crystal, case, method, density [g/cm³], mean distance to the nearest neighbour [Å], shortest distance from Si to its first shell of neighbours [Å], longest distance from Si to its first shell of neighbours [Å], strain normal to the (110) plane [%], experiment
CaF2-type cobalt disilicide, +2% biaxial strain in the (110) plane, r2SCAN, 4.988, 2.308, 2.308, 2.328, -1.869, "unstrained CoSi2 (CaF2 type, Fm-3m): density = 4.92 g/cm³"